Computed values

Q: What does TASK give for Sb<sub>Pb</sub> in orthorhombic Rb<sub>2</sub>CdPb (Cmcm, orthorhombic) (1 out of 8)?
A: The calculated largest gap near E<sub>F</sub> is 0.584 eV and the calculated energy of the lowest unoccupied state relative to the highest occupied state is 0.000 eV.

Task: estimate the r2SCAN result for neutral V<sub>Nb</sub> in tetragonal NbIn (I4/mmm, tetragonal) (periodic cell with 24 atoms).
Answer: average DOS within approximately ±0.4 eV of the Fermi level 0.579 states/eV per atom

Q: What does HSE06 give for triclinic K<sub>2</sub>Cu<sub>3</sub>Se<sub>4</sub>O<sub>12</sub> (P-1, triclinic) (remark: doubtful)?
A: The calculated largest gap near E<sub>F</sub> is 3.259 eV.

Q: What does PBEsol give for the (110) surface of Rh4Cu (I4/m) (4.2 Å film)?
A: The specific surface energy is 2.99 J/m2.